Simulation summary

compound	system	theory	remark	result
the aqueous cleavage of the Si-O bond of SiH2(OSiH3)-OSiH3 (a cluster model of hydrogen silsesquioxane) by F⁻	3 further explicit waters, etchant at 1 mol/L, associative path	ωB97M-V/SMD//B3LYP-D4	this method missed its lab check	Gibbs energy of the reactant complex relative to the separated reactants (25 °C) 45.2 kJ/mol; Gibbs energy of the intermediate relative to the separated reactants (adduct, 25 °C) 21.5 kJ/mol; Gibbs energy of the product complex relative to the separated reactants (25 °C) 35.3 kJ/mol
Ge-Ge bond-breaking attack of OH⁻(aq) on the Ge(OH)3-GeH3 cluster model of germanium	plus 3 explicit H2O, etchant conc. 1 M, proceeding associatively	LC-ωPBE-D3(BJ)/SMD//B3LYP-D4	this method missed its lab check	Gibbs energy of the reactant complex relative to the separated reactants (25 °C) 13.7 kJ/mol; Gibbs energy of the first transition state relative to the separated reactants (Ge-O forms, 25 °C) 40.5 kJ/mol; Gibbs energy of the first intermediate relative to the separated reactants (adduct, 25 °C) 16.6 kJ/mol; Gibbs energy of the second transition state relative to the separated reactants (Ge-Ge breaks, 25 °C) 83.4 kJ/mol; Gibbs energy of the second intermediate relative to the separated reactants (with the bond broken and a new group on the center, 25 °C) 75.9 kJ/mol; Gibbs energy of the third transition state relative to the separated reactants (H transfer, 25 °C) 88.3 kJ/mol
OH⁻-mediated Si–O bond scission in the SiO2 model cluster Si(OSiH3)2Cl-OSiH3 in water	plus 3 explicit H2O, etchant conc. 1 M, proceeding associatively	LC-ωPBE-D3(BJ)/SMD//B3LYP-D4	this method missed its lab check	Gibbs energy of the reactant complex relative to the separated reactants (25 °C) 45.1 kJ/mol; Gibbs energy of the first transition state relative to the separated reactants (Si-O forms and H transfer, 25 °C) 65.4 kJ/mol; Gibbs energy of the intermediate relative to the separated reactants (adduct, 25 °C) -4.2 kJ/mol; Gibbs energy of the second transition state relative to the separated reactants (Si-O breaks and H transfer, 25 °C) 38.6 kJ/mol; Gibbs energy of the product complex relative to the separated reactants (25 °C) -17.3 kJ/mol
cleavage of the Ge–Ge bond in GeH2F-GeH3 (Ge cluster model) by HF in aqueous solution	plus 3 explicit H2O, etchant conc. 1 M, proceeding associatively	ωB97M-V/C-PCM//B3LYP-D4	this method missed its lab check	Gibbs energy of the reactant complex relative to the separated reactants (25 °C) 34.2 kJ/mol; Gibbs energy of the intermediate relative to the separated reactants (adduct, 25 °C) 54.8 kJ/mol; Gibbs energy of the second transition state relative to the separated reactants (Ge-Ge breaks and H transfer, 25 °C) 144.9 kJ/mol; Gibbs energy of the product complex relative to the separated reactants (25 °C) 13.6 kJ/mol
the aqueous cleavage of the Ta-N bond of TaO(OH)2-NHTaO(OH)2 (a cluster model of the oxidised surface of a nitride of Ta) by H2O2 (keeping its O-O bond)	3 further explicit waters, etchant at 1 mol/L, a path on which the metal first binds the new group	PBE0-D3(BJ)/SMD//B3LYP-D4	this method missed its lab check; includes the metal's uptake of water; the metal may hold too few waters; forms with a further bridge, which can be much lower, were left out	Gibbs energy of the reactant complex relative to the separated reactants (25 °C) -67.1 kJ/mol; Gibbs energy of the first transition state relative to the separated reactants (Ta-O forms, 25 °C) -63.0 kJ/mol; Gibbs energy of the first intermediate relative to the separated reactants (with the bond whole and a new group other than water on the metal, 25 °C) -70.1 kJ/mol; Gibbs energy of the second transition state relative to the separated reactants (2 H transfers, 25 °C) -69.5 kJ/mol; Gibbs energy of the second intermediate relative to the separated reactants (with the bond whole and a new group other than water on the metal, 25 °C) -77.4 kJ/mol; Gibbs energy of the product complex relative to the separated reactants (25 °C) -117.5 kJ/mol
the aqueous cleavage of the Ta-N bond of TaO(OH)2-NHTaO(OH)2 (a cluster model of the oxidised surface of a nitride of Ta) by OH⁻	3 further explicit waters, etchant at 1 mol/L, hydrolysis	LC-ωPBE-D3(BJ)/SMD//B3LYP-D4	this method missed its lab check; includes the metal's uptake of water; the metal may hold too few waters; forms with a further bridge, which can be much lower, were left out	Gibbs energy of the reactant complex relative to the separated reactants (25 °C) -155.8 kJ/mol; Gibbs energy of the transition state relative to the separated reactants (Ta-N breaks, 25 °C) -120.1 kJ/mol; Gibbs energy of the product complex relative to the separated reactants (25 °C) -151.6 kJ/mol
aqueous reaction Si(NH2)3-NH2 + OH⁻ (Si–N scission, SiN_x cluster model)	plus 3 explicit H2O, etchant conc. 1 M, proceeding associatively	DLPNO-CCSD(T)/CBS//B3LYP-D4 plus ωB97M-V/SMD solvation	this method missed its lab check	Gibbs energy of the reactant complex relative to the separated reactants (25 °C) 32.9 kJ/mol; Gibbs energy of the first transition state relative to the separated reactants (Si-O forms, 25 °C) 74.5 kJ/mol; Gibbs energy of the first intermediate relative to the separated reactants (adduct, 25 °C) 44.6 kJ/mol; Gibbs energy of the second transition state relative to the separated reactants (H transfer, 25 °C) 47.9 kJ/mol; Gibbs energy of the second intermediate relative to the separated reactants (adduct, 25 °C) 32.2 kJ/mol; Gibbs energy of the product complex relative to the separated reactants (25 °C) -36.2 kJ/mol
rupture of the silicon-silicon bond of SiH2-SiH2 by the aqueous HF2⁻ anion in the SiH2(SiH2)3 ring used to model amorphous silicon	plus 3 explicit H2O, etchant conc. 1 M, proceeding associatively	DLPNO-CCSD(T)/CBS//B3LYP-D4 plus ωB97M-V/SMD solvation	this method missed its lab check	Gibbs energy of the reactant complex relative to the separated reactants (25 °C) 26.6 kJ/mol; Gibbs energy of the first transition state relative to the separated reactants (Si-F forms, 25 °C) 63.1 kJ/mol; Gibbs energy of the first intermediate relative to the separated reactants (adduct, 25 °C) 53.3 kJ/mol; Gibbs energy of the second transition state relative to the separated reactants (Si-Si breaks, 25 °C) 63.8 kJ/mol; Gibbs energy of the second intermediate relative to the separated reactants (with the bond broken and a new group on the center, 25 °C) 46.6 kJ/mol; Gibbs energy of the product complex relative to the separated reactants (25 °C) -108.3 kJ/mol
the aqueous cleavage of the Si-O bond of Si(OSiH3)F2-OSiH3 (a cluster model of SiO2) by HCl	3 further explicit waters, etchant at 1 mol/L, its parts already together, associative path	DLPNO-CCSD(T)/CBS//B3LYP-D4 plus ωB97M-V/SMD solvation	this method missed its lab check	Gibbs energy of the reactant complex relative to the separated reactants (25 °C) 27.5 kJ/mol; Gibbs energy of the first transition state relative to the separated reactants (Si-O forms, 25 °C) 66.1 kJ/mol; Gibbs energy of the first intermediate relative to the separated reactants (adduct, 25 °C) 57.0 kJ/mol; Gibbs energy of the second transition state relative to the separated reactants (Si-Cl forms and H transfer, 25 °C) 102.5 kJ/mol; Gibbs energy of the second intermediate relative to the separated reactants (adduct, 25 °C) 85.7 kJ/mol; Gibbs energy of the third transition state relative to the separated reactants (Si-O breaks, 25 °C) 98.3 kJ/mol
aqueous cleavage of the Si-H bond of Si(OH)-H on an edge of a ten-atom cage cut from silicon and capped with H, as on a (100) face (a cluster model of silicon) by F⁻	plus 3 explicit H2O, etchant conc. 1 M, proceeding associatively	PBE0-D3(BJ)/SMD//B3LYP-D4	this method missed its lab check	Gibbs energy of the reactant complex relative to the separated reactants (25 °C) 14.8 kJ/mol; Gibbs energy of the intermediate relative to the separated reactants (adduct, 25 °C) 29.2 kJ/mol; Gibbs energy of the second transition state relative to the separated reactants (Si-H breaks and 2 H transfers, 25 °C) 80.1 kJ/mol; Gibbs energy of the product complex relative to the separated reactants (25 °C) -38.2 kJ/mol
the aqueous cleavage of the Si-O bond of Si(OH)3-OB(OH)3⁻ (a cluster model of borosilicate glass) by F⁻	3 further explicit waters, etchant at 1 mol/L, associative path	ωB97M-V/C-PCM//B3LYP-D4	this method missed its lab check; continuum solvation is poor at so high a charge	Gibbs energy of the reactant complex relative to the separated reactants (25 °C) 11.6 kJ/mol; Gibbs energy of the first transition state relative to the separated reactants (Si-F forms, 25 °C) 54.1 kJ/mol; Gibbs energy of the first intermediate relative to the separated reactants (adduct, 25 °C) 49.8 kJ/mol; Gibbs energy of the second intermediate relative to the separated reactants (adduct, 25 °C) 63.8 kJ/mol; Gibbs energy of the third transition state relative to the separated reactants (Si-O breaks, 25 °C) 73.9 kJ/mol; Gibbs energy of the product complex relative to the separated reactants (25 °C) 33.7 kJ/mol
Si-Si bond cleavage in SiH2(OH)-SiF3 (a cluster model of silicon) by F⁻ in aqueous solution	plus 3 explicit H2O, etchant conc. 1 M, proceeding associatively	r²SCAN-D4/SMD//B3LYP-D4	this method missed its lab check	Gibbs energy of the reactant complex relative to the separated reactants (25 °C) 8.9 kJ/mol; Gibbs energy of the first transition state relative to the separated reactants (Si-F forms, 25 °C) 23.8 kJ/mol; Gibbs energy of the first intermediate relative to the separated reactants (adduct, 25 °C) -2.4 kJ/mol; Gibbs energy of the second transition state relative to the separated reactants (Si-Si breaks, 25 °C) 13.0 kJ/mol; Gibbs energy of the second intermediate relative to the separated reactants (with the bond broken and a new group on the center, 25 °C) 4.5 kJ/mol; Gibbs energy of the third intermediate relative to the separated reactants (with the bond broken and a new group on the center, 25 °C) 13.3 kJ/mol
cleavage of the Si–O bond by aqueous F⁻ in the SiF3-OSi(OH)F2 cluster model of SiO2	plus 3 explicit H2O, etchant conc. 1 M, proceeding associatively	ωB97M-V/SMD//B3LYP-D4	this method missed its lab check	Gibbs energy of the reactant complex relative to the separated reactants (25 °C) 5.1 kJ/mol; Gibbs energy of the first intermediate relative to the separated reactants (adduct, 25 °C) -37.4 kJ/mol; Gibbs energy of the second transition state relative to the separated reactants (Si-F forms and H transfer, 25 °C) 1.5 kJ/mol; Gibbs energy of the second intermediate relative to the separated reactants (adduct, 25 °C) -2.9 kJ/mol; Gibbs energy of the third intermediate relative to the separated reactants (adduct, 25 °C) -24.5 kJ/mol; Gibbs energy of the product complex relative to the separated reactants (25 °C) -44.6 kJ/mol
Si–C acid hydrolysis by H3O⁺(aq) in SiC or SiCO modeled as a Si(CH2SiH3)(OH)2-CH2SiH3 cluster	reactants plus 3 explicit H2O, etchant conc. 1 M, direct non-adduct route	PBE0-D3(BJ)/SMD//B3LYP-D4	this method missed its lab check; probably too high, as the hydronium must stay beside the bond	Gibbs energy of the reactant complex relative to the separated reactants (25 °C) 21.3 kJ/mol; Gibbs energy of the first transition state relative to the separated reactants (H transfer, 25 °C) 148.5 kJ/mol; Gibbs energy of the intermediate relative to the separated reactants (with the bond whole, 25 °C) 124.3 kJ/mol; Gibbs energy of the product complex relative to the separated reactants (25 °C) -40.4 kJ/mol
cleavage of the Ge–Ge bond in GeH(OH)2-GeH3 (Ge cluster model) by HF in aqueous solution	plus 3 explicit H2O, etchant conc. 1 M, proceeding associatively	LC-ωPBE-D3(BJ)/SMD//B3LYP-D4	this method missed its lab check	Gibbs energy of the reactant complex relative to the separated reactants (25 °C) 19.3 kJ/mol; Gibbs energy of the first intermediate relative to the separated reactants (adduct, 25 °C) 60.8 kJ/mol; Gibbs energy of the second transition state relative to the separated reactants (Ge-Ge breaks, 25 °C) 159.9 kJ/mol; Gibbs energy of the second intermediate relative to the separated reactants (with the bond broken and a new group on the center, 25 °C) 149.4 kJ/mol; Gibbs energy of the product complex relative to the separated reactants (25 °C) 4.5 kJ/mol
HF2⁻-mediated Si–O bond scission in the SiO2 model cluster Si(OSiH3)2(OH)-OSiH3 in water	plus 3 explicit H2O, etchant conc. 1 M, proceeding associatively	LC-ωPBE-D3(BJ)/SMD//B3LYP-D4	this method missed its lab check	Gibbs energy of the reactant complex relative to the separated reactants (25 °C) 24.7 kJ/mol; Gibbs energy of the first transition state relative to the separated reactants (Si-F forms and 2 H transfers, 25 °C) 55.1 kJ/mol; Gibbs energy of the first intermediate relative to the separated reactants (adduct, 25 °C) 40.3 kJ/mol; Gibbs energy of the second transition state relative to the separated reactants (H transfer, 25 °C) 48.5 kJ/mol; Gibbs energy of the second intermediate relative to the separated reactants (adduct, 25 °C) 44.1 kJ/mol; Gibbs energy of the third transition state relative to the separated reactants (Si-O breaks, 25 °C) 52.7 kJ/mol
aqueous cleavage of the Hf-O bond of Hf(OH)3-OAl(OH)2(H2O) (a cluster model of doped or mixed HfO2) by water	extra explicit H2O: 3, medium: pure water, reaction: hydrolysis	LC-ωPBE-D3(BJ)/SMD//B3LYP-D4	this method missed its lab check; includes the metal's uptake of water; the metal may hold too few waters; forms with a further bridge, which can be much lower, were left out	Gibbs energy of the reactant complex relative to the separated reactants (25 °C) -79.7 kJ/mol; Gibbs energy of the transition state relative to the separated reactants (Hf-O breaks, 25 °C) -17.8 kJ/mol; Gibbs energy of the product complex relative to the separated reactants (25 °C) -72.9 kJ/mol
aqueous cleavage of the Si-H bond of Si(OSiH3)3-H (a cluster model of silicon's native oxide) by HF2⁻ with NH4⁺	3 additional explicit water molecules, 1 M preassociated etchant, associative pathway	ωB97M-V/SMD//B3LYP-D4	this method missed its lab check	Gibbs energy of the reactant complex relative to the separated reactants (25 °C) 34.8 kJ/mol; Gibbs energy of the first transition state relative to the separated reactants (Si-F forms, 25 °C) 52.4 kJ/mol; Gibbs energy of the intermediate relative to the separated reactants (adduct, 25 °C) 35.5 kJ/mol; Gibbs energy of the second transition state relative to the separated reactants (Si-F forms, Si-H breaks and H transfer, 25 °C) 78.7 kJ/mol; Gibbs energy of the product complex relative to the separated reactants (25 °C) -85.3 kJ/mol
OH⁻-mediated Si–Ge bond scission in the SiGe model cluster Si(GeH3)3-GeH3 in water	plus 3 explicit H2O, etchant conc. 1 M, proceeding associatively	ωB97M-V/C-PCM//B3LYP-D4	this method missed its lab check	Gibbs energy of the reactant complex relative to the separated reactants (25 °C) 43.5 kJ/mol; Gibbs energy of the first transition state relative to the separated reactants (Si-O forms, 25 °C) 44.9 kJ/mol; Gibbs energy of the first intermediate relative to the separated reactants (adduct, 25 °C) 21.4 kJ/mol; Gibbs energy of the second intermediate relative to the separated reactants (with the bond broken and a new group on the center, 25 °C) 25.8 kJ/mol; Gibbs energy of the third transition state relative to the separated reactants (H transfer, 25 °C) 31.2 kJ/mol; Gibbs energy of the product complex relative to the separated reactants (25 °C) -44.1 kJ/mol
Si(OH)2F-OSiH3 + NH4⁺/F⁻ (aqueous Si–O cleavage, SiO2 cluster model)	3 additional explicit water molecules, 1 M preassociated etchant, associative pathway	LC-ωPBE-D3(BJ)/SMD//B3LYP-D4	this method missed its lab check	Gibbs energy of the reactant complex relative to the separated reactants (25 °C) 6.9 kJ/mol; Gibbs energy of the first transition state relative to the separated reactants (Si-F forms, 25 °C) 30.2 kJ/mol; Gibbs energy of the intermediate relative to the separated reactants (adduct, 25 °C) 9.5 kJ/mol; Gibbs energy of the second transition state relative to the separated reactants (Si-O breaks, 25 °C) 71.9 kJ/mol; Gibbs energy of the product complex relative to the separated reactants (25 °C) 24.8 kJ/mol
the aqueous cleavage of the Si-N bond of Si(NHSiH3)3-NH2 (a cluster model of silicon nitride) by HF with HCl	3 further explicit waters, etchant at 1 mol/L, its parts already together, associative path	r²SCAN-D4/SMD//B3LYP-D4	this method missed its lab check	Gibbs energy of the reactant complex relative to the separated reactants (25 °C) -31.0 kJ/mol; Gibbs energy of the first transition state relative to the separated reactants (Si-F forms and H transfer, 25 °C) -10.3 kJ/mol; Gibbs energy of the first intermediate relative to the separated reactants (adduct, 25 °C) -59.7 kJ/mol; Gibbs energy of the second intermediate relative to the separated reactants (adduct, 25 °C) -74.1 kJ/mol; Gibbs energy of the third transition state relative to the separated reactants (Si-N breaks, 25 °C) -33.9 kJ/mol; Gibbs energy of the product complex relative to the separated reactants (25 °C) -108.1 kJ/mol
aqueous cleavage of the Ge-H bond of GeH(GeH3)2-H (a cluster model of germanium) by HF2⁻ with NH4⁺	reactants plus 3 explicit H2O, preformed etchant complex conc. 1 M, direct non-adduct route	PBE0-D3(BJ)/SMD//B3LYP-D4	this method missed its lab check	Gibbs energy of the reactant complex relative to the separated reactants (25 °C) 23.0 kJ/mol; Gibbs energy of the transition state relative to the separated reactants (2 Ge-F bonds form, Ge-H breaks and H transfer, 25 °C) 130.8 kJ/mol; Gibbs energy of the product complex relative to the separated reactants (25 °C) 37.3 kJ/mol
Si–H oxidation in Si(SiH3)3–H (Si model cluster) by HO2⁻(aq)	multistep oxidation in 1 M etchant with 3 extra explicit solvent waters	ωB97M-V/C-PCM//B3LYP-D4	this method missed its lab check	Gibbs energy of the reactant complex relative to the separated reactants (25 °C) 20.9 kJ/mol; Gibbs energy of the first transition state relative to the separated reactants (Si-O forms, 25 °C) 27.0 kJ/mol; Gibbs energy of the intermediate relative to the separated reactants (adduct, 25 °C) 19.0 kJ/mol; Gibbs energy of the product complex relative to the separated reactants (25 °C) -408.1 kJ/mol
aqueous oxidation of the Si-Si bond of SiH2(OH)-SiH2CH3 (a cluster model of carbon-doped silicon) by HO2⁻	multistep oxidation in 1 M etchant with 3 extra explicit solvent waters	DLPNO-CCSD(T)/CBS//B3LYP-D4 plus ωB97M-V/SMD solvation	this method missed its lab check	Gibbs energy of the reactant complex relative to the separated reactants (25 °C) -8.5 kJ/mol; Gibbs energy of the first transition state relative to the separated reactants (Si-O forms, 25 °C) 24.1 kJ/mol; Gibbs energy of the intermediate relative to the separated reactants (adduct, 25 °C) 5.0 kJ/mol; Gibbs energy of the second transition state relative to the separated reactants (Si-O forms, Si-Si breaks, O-O breaks and H transfer, 25 °C) 20.5 kJ/mol; Gibbs energy of the product complex relative to the separated reactants (25 °C) -568.5 kJ/mol
aqueous-phase oxidation of the Ge-H bond in the GeH(GeH3)2-H cluster model of Ge by the HO2⁻ anion	1 further explicit water, etchant at 1 mol/L, one-step oxidation	ωB97M-V/SMD//B3LYP-D4	this method missed its lab check; with so few waters the separated reactants lie too high, so the etchant seems too reactive	Gibbs energy of the reactant complex relative to the separated reactants (25 °C) 29.2 kJ/mol; Gibbs energy of the product complex relative to the separated reactants (25 °C) -332.3 kJ/mol
oxidation reaction of Si(GeH3)(OH)2-GeH3 (cluster representation of SiGe) at its Si–Ge bond with the aqueous H2O2/F⁻ system	3 extra explicit H2O, preassociated etchant at 1 mol/L, multistep oxidation	ωB97M-V/C-PCM//B3LYP-D4	this method missed its lab check	Gibbs energy of the reactant complex relative to the separated reactants (25 °C) 4.0 kJ/mol; Gibbs energy of the first transition state relative to the separated reactants (Si-F forms, 25 °C) 29.8 kJ/mol; Gibbs energy of the first intermediate relative to the separated reactants (adduct, 25 °C) 12.5 kJ/mol; Gibbs energy of the second intermediate relative to the separated reactants (with the bond broken and a new group on the center, 25 °C) -6.8 kJ/mol; Gibbs energy of the third transition state relative to the separated reactants (Ge-O forms, O-O breaks and 2 H transfers, 25 °C) 42.1 kJ/mol; Gibbs energy of the product complex relative to the separated reactants (25 °C) -457.1 kJ/mol
neutral Si–N bond hydrolysis in Si(CH3)(OH)2–NHSiH3 (SiCN cluster model) in water	associative mechanism, in pure water, 3 extra water molecules treated explicitly	DLPNO-CCSD(T)/CBS//B3LYP-D4 plus ωB97M-V/SMD solvation	this method missed its lab check	Gibbs energy of the reactant complex relative to the separated reactants (25 °C) 19.9 kJ/mol; Gibbs energy of the intermediate relative to the separated reactants (adduct, 25 °C) 109.1 kJ/mol; Gibbs energy of the product complex relative to the separated reactants (25 °C) -13.8 kJ/mol
aqueous cleavage of the Si-Si bond of SiH3-SiH3 (a cluster model of silicon) by F⁻ with NH4⁺	3 additional explicit water molecules, 1 M preassociated etchant, associative pathway	DLPNO-CCSD(T)/CBS//B3LYP-D4 plus ωB97M-V/SMD solvation	this method missed its lab check	Gibbs energy of the reactant complex relative to the separated reactants (25 °C) 32.6 kJ/mol; Gibbs energy of the first transition state relative to the separated reactants (Si-F forms, 25 °C) 76.8 kJ/mol; Gibbs energy of the first intermediate relative to the separated reactants (adduct, 25 °C) 67.8 kJ/mol; Gibbs energy of the second intermediate relative to the separated reactants (with the bond broken and a new group on the center, 25 °C) 96.4 kJ/mol; Gibbs energy of the third intermediate relative to the separated reactants (with the bond broken and a new group on the center, 25 °C) 97.2 kJ/mol; Gibbs energy of the fourth transition state relative to the separated reactants (H transfer, 25 °C) 100.3 kJ/mol
HF2⁻-mediated Si–O bond scission in the SiO2 model cluster Si(OH)3-OSi(OH)3 in water	1 further explicit water, etchant at 1 mol/L, associative path	ωB97M-V/SMD//B3LYP-D4	this method missed its lab check; with so few waters the separated reactants lie too high, so the etchant seems too reactive	Gibbs energy of the reactant complex relative to the separated reactants (25 °C) -9.4 kJ/mol; Gibbs energy of the first transition state relative to the separated reactants (Si-F forms, 25 °C) 25.8 kJ/mol; Gibbs energy of the intermediate relative to the separated reactants (adduct, 25 °C) 12.8 kJ/mol; Gibbs energy of the second transition state relative to the separated reactants (Si-O breaks and H transfer, 25 °C) 27.7 kJ/mol; Gibbs energy of the product complex relative to the separated reactants (25 °C) -1.9 kJ/mol
aqueous cleavage of the Si-Si bond of SiH3-SiH3 (a cluster model of silicon) by water (helped by F⁻)	reactants plus 3 explicit H2O, etchant conc. 1 M, direct non-adduct route	LC-ωPBE-D3(BJ)/SMD//B3LYP-D4	this method missed its lab check	Gibbs energy of the reactant complex relative to the separated reactants (25 °C) 30.3 kJ/mol; Gibbs energy of the intermediate relative to the separated reactants (with the bond broken and a new group on the center, 25 °C) 106.0 kJ/mol; Gibbs energy of the second transition state relative to the separated reactants (3 H transfers, 25 °C) 106.8 kJ/mol; Gibbs energy of the product complex relative to the separated reactants (25 °C) -43.6 kJ/mol
aqueous Ge-Si oxidation by CH3CO3H (SiGe cluster model: GeH2(OH)-SiH3)	multistep oxidation in 1 M etchant with 3 extra explicit solvent waters	ωB97M-V/C-PCM//B3LYP-D4	this method missed its lab check	Gibbs energy of the reactant complex relative to the separated reactants (25 °C) 26.5 kJ/mol; Gibbs energy of the first transition state relative to the separated reactants (Si-O forms, 25 °C) 81.4 kJ/mol; Gibbs energy of the intermediate relative to the separated reactants (with the bond whole, 25 °C) 59.3 kJ/mol; Gibbs energy of the second transition state relative to the separated reactants (Ge-O forms, Ge-Si breaks, O-O breaks and 2 H transfers, 25 °C) 80.1 kJ/mol; Gibbs energy of the product complex relative to the separated reactants (25 °C) -429.8 kJ/mol
aqueous reaction Si(NH2)3-NHSiH3 + HF2⁻ (Si–N scission, SiN_x cluster model)	plus 3 explicit H2O, etchant conc. 1 M, proceeding associatively	ωB97M-V/C-PCM//B3LYP-D4	this method missed its lab check	Gibbs energy of the reactant complex relative to the separated reactants (25 °C) 34.1 kJ/mol; Gibbs energy of the first transition state relative to the separated reactants (Si-F forms, 25 °C) 47.4 kJ/mol; Gibbs energy of the first intermediate relative to the separated reactants (adduct, 25 °C) -9.3 kJ/mol; Gibbs energy of the second intermediate relative to the separated reactants (adduct, 25 °C) 45.8 kJ/mol; Gibbs energy of the third transition state relative to the separated reactants (H transfer, 25 °C) 57.9 kJ/mol; Gibbs energy of the third intermediate relative to the separated reactants (adduct, 25 °C) 25.3 kJ/mol